Computed values

When SrHg2InBi (C2/m) (under biaxial strain of +2% in the (010) plane) is calculated with PBEsol+D3(BJ), the calculated energy band gap is 0.00 eV.